DFT results

When Fr2NaAl3F12 (R-3m) is calculated with r2SCAN meta-GGA, the nearest-neighbour bond length d(Al–F) is 1.76 Å, the nearest-neighbour bond length d(Na–F) is 2.28 Å and the nearest-neighbour bond length d(Fr–F) is 3.09 Å.
When MoNi2Pd (P4/mmm) is calculated with r2SCAN meta-GGA, the nearest-neighbour bond length d(Mo–Ni) is 2.59 Å and the nearest-neighbour bond length d(Ni–Pd) is 2.64 Å.
We ran r2SCAN+rVV10 on C6H6N2S (P21/c) and found that its nearest-neighbour bond length d(H–N) is 1.02 Å, its nearest-neighbour bond length d(C–H) is 1.08 Å, its nearest-neighbour bond length d(C–N) is 1.32 Å and its nearest-neighbour bond length d(C–S) is 1.68 Å.
When NaLiIn2Te4 (I-4) is calculated with r2SCAN+rVV10, the nearest-neighbour bond length d(In–Te) is 2.79 Å, the nearest-neighbour bond length d(Li–Te) is 2.80 Å and the nearest-neighbour bond length d(Na–Te) is 3.00 Å.
We ran r2SCAN+U on ZnFeSiO4·H2O (Cc) and found that its nearest-neighbour bond length d(H–O) is 0.99 Å, its nearest-neighbour bond length d(Si–O) is 1.62 Å, its nearest-neighbour bond length d(Zn–O) is 1.94 Å and its nearest-neighbour bond length d(Fe–O) is 2.03 Å.
We ran r2SCAN meta-GGA on SrMgPtGe2 (I-4m2) and found that its nearest-neighbour Ge–Ge distance is 2.54 Å, its nearest-neighbour bond length d(Mg–Ge) is 2.63 Å, its nearest-neighbour bond length d(Pt–Ge) is 2.63 Å and its nearest-neighbour bond length d(Sr–Ge) is 3.29 Å.
When Tl3Ge2Br2Cl5 (I4/mmm) is calculated with r2SCAN+rVV10, the nearest-neighbour bond length d(Ge–Cl) is 2.57 Å, the nearest-neighbour bond length d(Ge–Br) is 2.76 Å, the nearest-neighbour bond length d(Tl–Br) is 3.18 Å and the nearest-neighbour bond length d(Tl–Cl) is 3.43 Å.
When Ba3LaV3O12 (Cm) is calculated with r2SCAN meta-GGA, the nearest-neighbour bond length d(V–O) is 1.67 Å, the nearest-neighbour bond length d(La–O) is 2.34 Å and the nearest-neighbour bond length d(Ba–O) is 2.53 Å.
When Na2Np2O7 (C2/m) is calculated with r2SCAN+U, the nearest-neighbour bond length d(Np–O) is 1.81 Å and the nearest-neighbour bond length d(Na–O) is 2.32 Å.
We ran r2SCAN meta-GGA on Ti2MnFe (Fm-3m) and found that its nearest-neighbour bond length d(Ti–Fe) is 2.63 Å and its nearest-neighbour bond length d(Ti–Mn) is 2.63 Å.
When As2Se3 (P-1) is calculated with r2SCAN+rVV10, the nearest-neighbour bond length d(As–Se) is 2.39 Å.
When SrGaC (C2/m) is calculated with r2SCAN meta-GGA, the nearest-neighbour C–C distance is 1.26 Å, the nearest-neighbour Ga–Ga distance is 2.46 Å and the nearest-neighbour bond length d(Sr–C) is 2.70 Å.
We ran r2SCAN meta-GGA on YCuO3 (P63cm) and found that its nearest-neighbour bond length d(Cu–O) is 1.80 Å and its nearest-neighbour bond length d(Y–O) is 2.27 Å.
When monoclinic Sm2MoO6 is calculated with r2SCAN meta-GGA, the nearest-neighbour bond length d(Mo–O) is 1.79 Å and the nearest-neighbour bond length d(Sm–O) is 2.23 Å.
We ran r2SCAN+U on SrMnP2O7 (P21/c) and found that its nearest-neighbour bond length d(P–O) is 1.51 Å, its nearest-neighbour bond length d(Mn–O) is 2.07 Å and its nearest-neighbour bond length d(Sr–O) is 2.56 Å.
When Cs2OsF6 (I4/mmm) is calculated with r2SCAN meta-GGA, the nearest-neighbour bond length d(Os–F) is 1.91 Å and the nearest-neighbour bond length d(Cs–F) is 3.19 Å.
We ran r2SCAN meta-GGA on Ta5Ga3B (P6_3/mcm) and found that its nearest-neighbour bond length d(Ta–B) is 2.30 Å, its nearest-neighbour Ta–Ta distance is 2.65 Å and its nearest-neighbour bond length d(Ta–Ga) is 2.71 Å.
When Pd3Cu3In2 (Pmmm) is calculated with r2SCAN meta-GGA, the nearest-neighbour Cu–Cu distance is 2.72 Å, the nearest-neighbour bond length d(Pd–Cu) is 2.73 Å and the nearest-neighbour bond length d(Pd–In) is 2.74 Å.
We ran r2SCAN meta-GGA on ordered Hf0.5Zr0.5Cu3 (Pmm2) and found that its nearest-neighbour Cu–Cu distance is 2.50 Å, its nearest-neighbour bond length d(Hf–Cu) is 2.66 Å and its nearest-neighbour bond length d(Zr–Cu) is 2.68 Å.
We ran r2SCAN+rVV10 on B2 RbCl and found that its nearest-neighbour bond length d(Rb–Cl) is 3.37 Å.
When Ca3Ni2In2 (Pbcm) is calculated with r2SCAN meta-GGA, the nearest-neighbour bond length d(Ni–In) is 2.60 Å, the nearest-neighbour bond length d(Ca–Ni) is 2.87 Å and the nearest-neighbour bond length d(Ca–In) is 3.09 Å.
We ran r2SCAN+rVV10 on K2CdSb2 (C2/m) and found that its nearest-neighbour bond length d(Cd–Sb) is 2.83 Å, its nearest-neighbour Sb–Sb distance is 2.88 Å and its nearest-neighbour bond length d(K–Sb) is 3.51 Å.
When La6AuAl2 (P-62m) is calculated with r2SCAN meta-GGA, the nearest-neighbour bond length d(La–Au) is 3.09 Å and the nearest-neighbour bond length d(La–Al) is 3.37 Å.
We ran r2SCAN meta-GGA on Li2AcRhH8 (P-3m1) and found that its nearest-neighbour bond length d(Rh–H) is 1.64 Å, its nearest-neighbour bond length d(Li–H) is 2.11 Å and its nearest-neighbour bond length d(Ac–H) is 2.65 Å.